r2SCAN predicts that Sn6Mg5Ca in C2/m has a reflectivity (450 nm) of 69 %, a reflectivity (550 nm) of 63 %, a reflectivity (633 nm) of 64 % and a reflectivity (650 nm) of 64 %.
r2SCAN+rVV10 gives SbTe2 in P-3m1 a reflectivity (450 nm) of 64 %, a reflectivity (550 nm) of 55 %, a reflectivity (633 nm) of 44 % and a reflectivity (650 nm) of 41 %.
r2SCAN+rVV10 gives Ta2Te in P4/nmm a reflectivity (450 nm) of 46 %, a reflectivity (550 nm) of 50 %, a reflectivity (633 nm) of 53 % and a reflectivity (650 nm) of 53 %.
r2SCAN predicts that Mg3AgS4 in Pm-3m has a reflectivity (450 nm) of 8 %, a reflectivity (550 nm) of 9 %, a reflectivity (633 nm) of 8 % and a reflectivity (650 nm) of 10 %.
r2SCAN predicts that Zn4Ni5Mo in P4/mmm has a reflectivity (450 nm) of 49 %, a reflectivity (550 nm) of 60 %, a reflectivity (633 nm) of 63 % and a reflectivity (650 nm) of 63 %.
r2SCAN gives Ru12Sr2P7 in P-6 a reflectivity (450 nm) of 50 %, a reflectivity (550 nm) of 52 %, a reflectivity (633 nm) of 55 % and a reflectivity (650 nm) of 55 %.
r2SCAN gives Rh3Pr2Si in R-3m a reflectivity (450 nm) of 53 %, a reflectivity (550 nm) of 56 %, a reflectivity (633 nm) of 58 % and a reflectivity (650 nm) of 57 %.
r2SCAN+rVV10 predicts that BiAg2SrSb in P4/nmm has a reflectivity (450 nm) of 46 %, a reflectivity (550 nm) of 39 %, a reflectivity (633 nm) of 38 % and a reflectivity (650 nm) of 37 %.
r2SCAN predicts that Ga2V6C in I4/mmm has a reflectivity (450 nm) of 52 %, a reflectivity (550 nm) of 53 %, a reflectivity (633 nm) of 55 % and a reflectivity (650 nm) of 56 %.
r2SCAN gives Zn2Ni2Nb in Cmmm a reflectivity (450 nm) of 52 %, a reflectivity (550 nm) of 59 %, a reflectivity (633 nm) of 67 % and a reflectivity (650 nm) of 68 %.
r2SCAN gives RuBaGe2 in P21/m a reflectivity (450 nm) of 45 %, a reflectivity (550 nm) of 48 %, a reflectivity (633 nm) of 49 % and a reflectivity (650 nm) of 48 %.
r2SCAN gives IrNi2Hf3 in Cmmm a reflectivity (450 nm) of 38 %, a reflectivity (550 nm) of 45 %, a reflectivity (633 nm) of 48 % and a reflectivity (650 nm) of 49 %.
r2SCAN gives WPd14Cu in P4/mmm a reflectivity (450 nm) of 64 %, a reflectivity (550 nm) of 69 %, a reflectivity (633 nm) of 72 % and a reflectivity (650 nm) of 72 %.
r2SCAN predicts that MgZr2Rh5B2 in P4/mbm has a reflectivity (450 nm) of 46 %, a reflectivity (550 nm) of 50 %, a reflectivity (633 nm) of 55 % and a reflectivity (650 nm) of 56 %.
r2SCAN predicts that Zn2RuZr in Pmmn has a reflectivity (450 nm) of 53 %, a reflectivity (550 nm) of 55 %, a reflectivity (633 nm) of 56 % and a reflectivity (650 nm) of 56 %.
r2SCAN predicts that Mg2Pd3In in P-3m1 has a reflectivity (450 nm) of 39 %, a reflectivity (550 nm) of 58 %, a reflectivity (633 nm) of 74 % and a reflectivity (650 nm) of 77 %.